Simulation summary

tantalum niobium silicide Ta2Nb4Si5 in #15, substitutional zirconium on the tantalum site (Zr_Ta), 1-in-8 replacement by HSE06 (remark: doubtful: it includes the strain energy of another functional's geometry) => substitution energy 0.09 eV
NiAs-type CoSb in P63/mmc, Sn substituting for Sb, 1 in 16 by PBEsol => substitution energy 0.13 eV
strontium indium oxide Sr7In3O2 in #10, substitutional bismuth on the indium site (Bi_In) (next to 2 In and 10 Sr), 1-in-6 replacement by r2SCAN+SOC (remark: doubtful: it includes the strain energy of another functional's geometry) => substitution energy -0.69 eV
Sc-Ir-Zn compound Sc5IrZn4 in #123, substitutional magnesium on the scandium site (Mg_Sc) (site 1 of 3), 1-in-20 replacement by r2SCAN => substitution energy 0.47 eV
thortveitite-type Ca2As2O7 in #12, substitutional selenium on the oxygen site (Se_O) (site 1 of 3), 1-in-21 replacement by HSE06 (remark: doubtful: the cell's symmetry or starting geometry may have kept it from a lower structure) => substitution energy 4.06 eV
Y3ZrAs4 in Cmmm, P substituting for As (next to 4 Y and 2 Zr), 1 in 16 by r2SCAN+SOC (remark: doubtful: it includes the strain energy of another functional's geometry) => substitution energy -0.15 eV
niobium nickel silicide NbNi2Si2 in #139, substitutional copper on the nickel site (Cu_Ni), 1-in-10 replacement by vdW-DF-cx (remark: doubtful: it includes the strain energy of another functional's geometry) => substitution energy 0.84 eV
scandium indium selenide ScInSe2 in #160, substitutional bromine on the selenium site (Br_Se) (site 2 of 2), 1-in-14 replacement by PBEsol => substitution energy -0.10 eV
B2 AlNi in #221, substitutional titanium on the nickel site (Ti_Ni), 1-in-16 replacement by PET-OMat-S (machine-learned potential) => substitution energy 1.62 eV
GaIn5P2Sb4 in #25, substitutional cadmium on the indium site (Cd_In) (site 4 of 5), 1-in-10 replacement by LDA (remark: doubtful: it includes the strain energy of another functional's geometry) => substitution energy 0.40 eV
strontium calcium germanide SrCaGe in #129, substitutional indium on the calcium site (In_Ca), 1-in-8 replacement by rSCAN (remark: doubtful: it includes the strain energy of another functional's geometry) => substitution energy 0.55 eV
indium selenide In3Se4 in #166, substitutional molybdenum on the indium site (Mo_In) (6-fold site), 1-in-12 replacement by PET-OMat-S (machine-learned potential) (remark: doubtful: it includes the strain energy of another functional's geometry) => substitution energy 1.31 eV